First-principles data

MgAg7 (Fm-3m, cubic) by r2SCAN -> unscreened intraband plasma energy 8.55 eV, first (lowest) plasmon energy 7.12 eV, −ε_1/ε_2 at 633 nm 8.3, solar absorptance at zero transmittance 9 %, daylight transmittance of a 10 nm film 57 %, absorptive part ε_2 of the interband dielectric function averaged from 800 to 2500 nm 5.1